DFT results

1. WGeSi in Cmmm, (010) surface, 4.0 Å film: PET-MAD-S 1.6 (machine-learned potential) surface energy 1.65 J/m2
2. bcc Fe in Im-3m, (111) surface, 7.2 Å film: PBEsol surface energy 3.19 J/m2; vs measured: Fe (bcc, Im-3m): mean surface energy = 2.1 J/m²
3. GeSc2Se2Te2 in Imm2, (100) surface, 5.6 Å film: PBEsol surface energy 0.22 J/m2
4. In3PAs2 in P3m1, (11-20) surface, 8.6 Å film: PBE+D3(BJ) (remark: doubtful: it includes the strain energy of another functional's geometry) surface energy 0.70 J/m2
5. tantalum mononitride (10-10) surface in P63/mmc, #194, film 10.1 angstroms in thickness: PBE surface energy 1.74 J/m2
6. cristobalite-like germanium(IV) selenide (110) surface in I-42d, #122, film 10.2 angstroms in thickness: r2SCAN (remark: doubtful: it includes the strain energy of another functional's geometry) surface energy 0.49 J/m2
7. marcasite-type nickel diantimonide (010) surface, film 15.9 angstroms in thickness: r2SCAN (remark: doubtful: it includes the strain energy of another functional's geometry) surface energy 0.84 J/m2
8. MoCrSiGe (001) surface in P21, #4, film 9.7 angstroms in thickness: MACE-MPA-0 (machine-learned potential) surface energy 2.48 J/m2
9. Ta2MoCo9 (0001) surface in R-3m, #166, film 18.4 angstroms in thickness: r2SCAN (remark: doubtful: it includes the strain energy of another functional's geometry) surface energy 3.06 J/m2
10. scheelite-type zirconium orthosilicate (001) surface, film 5.2 angstroms in thickness: PBE (remark: doubtful: it includes the strain energy of another functional's geometry) surface energy 0.83 J/m2
11. V2CSi in R-3m, (11-20) surface, 7.2 Å film: PET-OMAD-S (machine-learned potential) surface energy 2.74 J/m2
12. ScNbGa2Sb2 in Amm2, (010) surface, 3.9 Å film: PBEsol surface energy 1.24 J/m2
13. BiCuSeO (100) surface in P4/nmm, #129, film 7.8 angstroms in thickness: SevenNet-0 (machine-learned potential) surface energy 0.33 J/m2
14. NaAuTe (11-20) surface in P63/mmc, #194, film 9.4 angstroms in thickness: PBE+D4 (remark: doubtful: it includes the strain energy of another functional's geometry) surface energy 0.31 J/m2
15. LaFeSi (100) surface in P4/nmm, #129, film 12.1 angstroms in thickness: PBEsol (remark: doubtful) surface energy 1.57 J/m2
16. ordered ZnS0.5Se0.5 (11-20) surface in R3m, #160, film 5.8 angstroms in thickness: SevenNet-0 (machine-learned potential) surface energy 0.39 J/m2